Calculated properties

crystal & symmetry & case & method & formation energy [eV per atom] & lab value \\
\hline
BaRhO3 & Pm-3m & - & PBEsol & -1.64 & - \\
Cs4CrReP4 & C2/m & - & r2SCAN+rVV10 & -0.51 & - \\
ScFe4P2 & P4_2/mnm & - & r²SCAN & -0.61 & - \\
CsAg3S2 & P6_3/mmc & - & HSEsol & -0.47 & - \\
ScWO4 & P2_1/c & - & r2SCAN+U & -2.89 & - \\
NaBaFe2O6 & P1 & - & r²SCAN & -1.75 & - \\
Cs4Ni3PtO8 & Amm2 & - & r²SCAN & -1.25 & - \\
RhPt4Ga2Si & Pbam & - & PBE & -0.59 & - \\
Ag2F & I4/mmm & - & r²SCAN & -0.80 & Ag2F (P-3m1): formation enthalpy = -0.729 eV/atom (298.15 K) \\
LiPt3O4 & Pm-3n & - & PBE & -0.75 & - \\
SmCrO3 & R-3c & - & PBE & -2.72 & - \\
K4ZnP2 & R-3m & - & HSEsol & -0.43 & - \\
W8Os2C7 & R-3m & - & r²SCAN & -0.05 & - \\
Fe4O(BO3)3 & P1 & - & r2SCAN+U & -2.06 & - \\
AgScS2 & R3m & no spin & r²SCAN & -1.41 & - \\
Li4LaMg4Al4 & I4/mmm & - & PBE & -0.15 & - \\
ThCO & C2/m & - & PBE & -1.97 & - \\
CuPt-ordered GaSb0.5As0.5 & R3m & - & PBE & -0.22 & - \\
HfTaVO6 & P4_2nm & - & PBE & -2.85 & - \\
Ba3FeOsO7 & I4mm & - & r2SCAN+U & -2.36 & - \\
I & Pnma & - & r2SCAN+rVV10 & 0.00 & - \\
GdMoC2 & P6_3/mmc & - & LDA & -0.27 & - \\
CuFeS2 & R3m & - & r²SCAN & -0.47 & CuFeS2 (tetragonal, I-42d): formation enthalpy = -190.4 kJ/mol (298 K) \\
KCl2 & I4/mmm & - & r2SCAN+rVV10 & -1.58 & - \\